Simulation summary

Calculations on the etch step *Al + *NH2 + HF(g) + HF(g) → *Al-F + HF(g) + NH3(g) (HF turning NH2 into NH3, with a second HF as the proton's relay) on AlN(0001) surface with three quarters of its outermost Al atoms capped by NH2 and the remainder by NH3 (cell area 1.00 nm²) with r²SCAN+rVV10 (remark: the polar slab has an unscreened field) yield a Al-F distance in the product between the atoms that were meant to bond of 3.51 Å.